Task: estimate the GGA-PBE result for AgYTe2 (space group P-421m).
Answer: formation energy from the elements -0.93 eV per atom

Task: estimate the GGA-PBE result for rubidium gadolinium iodide (Rb₃GdI₆) (space group R3).
Answer: max. atomic moment 6.91 Bohr magnetons, net magnetization 0.15 T and FM stabilisation energy against the most favourable competing order 0.0 meV per magnetic atom